| formula | case | method | remark | log10 of the ratio of the uptake rate on W(110) to that on SiO₂ at 150 °C |
|---|---|---|---|---|
| bare W(110) versus amorphous SiO2 with 4.1 OH per nm² | initial uptake of HfCl4 after the inhibitor butyl(dimethylamino)dimethylsilane (100 Pa; a full layer wherever it stays), precursor at 10 Pa | transition-state theory on r2SCAN+rVV10 (no better than guessing on published processes) | this method missed its lab check on sticking probabilities; first steps on ideal surfaces, not a film's selectivity; one patch of a glass that a learned potential made; the slab has a lower form; this approach missed its lab check on selectivity; uptake on SiO2 may be too high; uptake on W(110) is rough | 4.8 |